Within transition-state theory on r2SCAN+rVV10, HfCl4 adsorbed on a full inhibitor layer of butanethiol (bound by BuSH → C4H9S* + H*; 0.7 per nm²) on dried amorphous SiO2 surface exposing strained Si sites (free OH density 1.4 nm⁻²) (1.45 nm² cell, gas at 10 Pa) (remark: not checked against measurements; one patch of a glass that a learned potential made; the slab has a lower form; with estimated vibrations) is found to have a log10(equilibrium coverage) of the molecularly adsorbed species at 250 °C, as a fraction of sites and with reactions neglected of -3.4.